First-principles data

Crystal, System, Theory, Remark, "Energy of molecular adsorption, with negative values meaning bound [eV]"
"Ru (0001), bare", "bis(ethylcyclopentadienyl)ruthenium adsorbed on a full inhibitor layer of pyridine (bound by pyridine → pyridine*; 2.5 per nm²), 1.57 nm² cell", optB88-vdW//r²SCAN+rVV10, not checked against measurements, -1.06
a-SiO2 with an OH site density of 4.1 sites/nm², "HfCl4 adsorbed on a full inhibitor layer of (dimethylamino)trimethylsilane (bound by SiMe3(NMe2) + H* → SiC3H9* + C2H7N; 2.8 per nm²), 1.45 nm² cell", rev-vdW-DF2//r²SCAN+rVV10, not checked against measurements; one patch of a glass that a learned potential made; the slab has a lower form, -0.39
"W (110), bare", "tris(dimethylamino)silane adsorbed on a full inhibitor layer of aniline (bound by aniline → C6H6N* + ½ H2; 2.0 per nm²), less one molecule per cell,, 1.48 nm² cell", optB88-vdW//r²SCAN+rVV10, not checked against measurements, -1.34
amorphous Si3N4 with surface densities of 4.3 NH2 and 4.3 NH per nm², "benzoic acid adsorbed, 1.16 nm² cell", rev-vdW-DF2//r²SCAN+rVV10, not checked against measurements; one patch of a glass that a learned potential made; the slab has a lower form, -1.09
a-Al2O3 with an OH site density of 7.2 sites/nm², "dicarbonyl(cyclopentadienyl)cobalt adsorbed, 1.11 nm² cell", r²SCAN+rVV10, not checked against measurements; includes a surface proton's move; one patch of a glass that a learned potential made; the slab has a lower form, -0.93
"Mo (110), bare", "bis(ethylcyclopentadienyl)ruthenium adsorbed on a full inhibitor layer of butanethiol (bound by BuSH → C4H9S* + ½ H2; 5.9 per nm²), less one molecule per cell,, 1.54 nm² cell", rev-vdW-DF2//r²SCAN+rVV10, not checked against measurements, -0.62
"Cu (111), bare", "bis(ethylcyclopentadienyl)ruthenium adsorbed on a full inhibitor layer of pivalic acid (bound by tBuCOOH → C5H9O2* + ½ H2; 3.4 per nm²), less one molecule per cell,, 1.48 nm² cell", r²SCAN+rVV10, "not checked against measurements; the inhibitors move aside, over an unknown barrier", -0.82
a-HfO2 with an OH site density of 6.7 sites/nm², "tetrakis(tert-butoxo)hafnium adsorbed on a full inhibitor layer of trimethoxy(propyl)silane (bound by Si(nPr)(OMe)3 + H* → SiC5H13O2* + CH4O; 2.5 per nm²), 1.19 nm² cell", ωB97M-V//r²SCAN+rVV10, not checked against measurements; crowded by its periodic images; one patch of a glass that a learned potential made, -1.05